Task: estimate the r2SCAN ΔSCF on r2SCAN+rVV10 geometries result for a surface Pt atom (bonded to 9 Pt, and to Ga of the adsorbate; 0.1 Å above the adsorbate-free surface's top heavy atom; one of 3 alike) beside reacted GaMe3 (split into CH3Ga (on Pt) and 2 × CH3 (on Pt)) on bare Pt(111) (coverage 0.94 per nm²) (remark: its lab check passed, but had no case like this; other products may be lower).
Answer: Pt 4f7/2 core-level binding energy relative to EF (calibrated against one experimental peak) 71.08 eV, Pt 4f7/2 core-level shift with respect to the substrate line 0.01 eV, initial-state part of BE(Pt 4f7/2) − BE(substrate Pt 4f7/2) -0.29 eV and Pt 4f7/2 core-level shift from the substrate line (final-state part only) 0.30 eV